First-principles data

At the ωB97M-V//ωB97X-D3(BJ) level, gaseous Ti(SMe)4 (name: tetrakis(methanethiolato)titanium) shows a S(3p) character of the hole left by vertical ionisation of 86 %, a Ti(3d) character of the hole left by vertical ionisation of 6 %, a H(1s) character of the hole left by vertical ionisation of 5 % and a root-mean-square (RMS) radius of the orbital from which the electron is removed in vertical ionization of 2.1 Å.

At the ωB97M-V//ωB97X-D3(BJ) level, gaseous SO (name: sulfur monoxide) shows a S(3p) character of the hole left by vertical ionisation of 65 %, an O(2p) character of the hole left by vertical ionisation of 34 % and a root-mean-square (RMS) radius of the orbital from which the electron is removed in vertical ionization of 1.3 Å.

According to ωB97M-V//ωB97X-D3(BJ), gaseous BMe2(StBu) (name: (tert-butanethiolato)dimethylborane) has a S(3p) character of the hole left by vertical ionisation of 78 %, a B(2p) character of the hole left by vertical ionisation of 10 %, a C(2p) character of the hole left by vertical ionisation of 6 %, a H(1s) character of the hole left by vertical ionisation of 4 % and a root-mean-square (RMS) radius of the orbital from which the electron is removed in vertical ionization of 1.6 Å.

At the ωB97M-V//ωB97X-D3(BJ) level, gaseous GaMe2(SH) (name: dimethyl(sulfanyl)gallium) shows a S(3p) character of the hole left by vertical ionisation of 92 %, a Ga(4p) character of the hole left by vertical ionisation of 6 % and a root-mean-square (RMS) radius of the orbital from which the electron is removed in vertical ionization of 1.4 Å.